First-principles data

- low-cristobalite SiO2(101) with 4.9 F per nm², ligand transfer F* + Hacac → acac* + HF, which hands acac to a top Si atom (originally bonded to 3 O and 1 F), in-plane supercell area: 1.63 nm2: HSE06-D3(BJ)//r²SCAN+rVV10 (remark: r2SCAN+rVV10 missed its lab check on barriers) activation energy from the adsorbed state 1.26 eV, apparent activation barrier relative to the separated reactants 0.74 eV, reverse barrier from the adsorbed products 0.42 eV